Computed values

formula, symmetry, system, theory, result
MnN, I4/mmm, (001)-plane biaxial strain: -1%, TM, magnetic moment 0.00 μB/atom
Sr4Sn3O10, I4/mmm, "+2.4% (100) biaxial strain, out-of-plane dimension fixed", r²SCAN+rVV10, hole effective mass mh* harmonically averaged over directions 1.313 m_e
NaCrHfTe4, Cm, -, HSE06, magnetic moment 0.43 μB/atom
FeRu4In5, P4/mmm, -, PBEsol+SOC, N(E) within ~0.2 eV of EF 1.124 states/eV per atom; maximum site-projected spin moment 2.169 Bohr magnetons; largest single-atom μ_orb (magnitude) 0.126 Bohr magnetons